rhombohedral InSc3S6 [R3], In-on-S antisite, 9b site (0.01, 0.31, 0.1)
functional: DD-RSH-CAM
remark: further charges may be stable
(+3/+2) defect level above the top of the valence band: 1.78 eV
(+3/+2) defect level below the bottom of the conduction band: 0.95 eV
(+2/+1) defect level above the top of the valence band: 1.84 eV
(+2/+1) defect level below the bottom of the conduction band: 0.89 eV
(+1/0) defect level above the top of the valence band: 2.71 eV
donor ionization energy (+1/0): 0.03 eV

tetragonal Y2Ge2O7, (100) surface, outermost layer O (out of YGeO2), subsurface half a layer of O, half a layer of O, YGeO (out of YGeO2) and Y
functional: r²SCAN
change in distance of the outermost O atoms from the slab midplane on relaxation: 0.07 Å

Ba4In2O7 [Cmcm], (151) surface, ending in half a plane of Ba over InO2
functional: r2SCAN+rVV10
surface energy: 0.77 J/m2

monoclinic LiBS2O8 [Pc], (021) surface, outermost layer 2 O (out of 3 O), subsurface half a layer of O and O, from the bulk band edges
functional: r²SCAN
electron affinity: 2.08 eV

sinoite (Si2N2O), defect pair of C at the N position and a N monovacancy
functional: PBE0
remark: C_N–v_N(0) can rearrange into a lower defect; C_N–v_N can rearrange into a lower defect
acceptor ionization energy (0/−1): 4.29 eV

tetragonal ZnCN2 [I-42d], Cu at the Zn position
functional: DD-RSH-CAM
remark: further charges may be stable
spectral width of the emission at room temperature (h⁺ capture, initial q = -1): 0.72 eV

2H-MoS2 [P63/mmc], S on Mo's site
functional: r2SCAN+rVV10 with HSE06 band edges
remark: The perfect crystal gains by a distortion that a defect or a carrier set off in another calculation, so it is probably unstable at 0 K, and these numbers are for the undistorted form
ZPL position for hole capture by a center of charge -1: 0.81 eV
reorganization energy for hole capture by the q = -1 defect: 0.03 eV
luminescence peak if a centre of charge -1 captures a hole radiatively: 0.78 eV
spectral width of the emission at room temperature (h⁺ capture, initial q = -1): 0.09 eV

monoclinic MoLaO4F [C2/m], (11-1) surface, outermost layer O, subsurface MoO and O, from the bulk band edges
functional: HSE06
electron affinity: 4.76 eV

tetragonal HfSiO4 [I41/amd], Cl at the O position
functional: r2SCAN with HSE06 band edges
spectral width of the emission at room temperature (h⁺ capture, initial q = -1): 0.91 eV

monoclinic HfO2 [P21/c], Sn on Hf's site next to interstitial O
functional: r²SCAN
(+2/+1) defect level above the top of the valence band: 0.03 eV
(+1/0) defect level above the top of the valence band: 0.39 eV
(0/−2) defect level above the top of the valence band: 1.62 eV

hexagonal Ag5Ba [P6/mmm], (10-10) surface, outermost layer half a layer of Ag, subsurface 2 Ag
functional: r²SCAN
work function: 4.20 eV

wurtzite ZnO, defect pair of F at the O position and In at the Zn position
functional: PBE0
(+2/0) defect level above the top of the valence band: 2.80 eV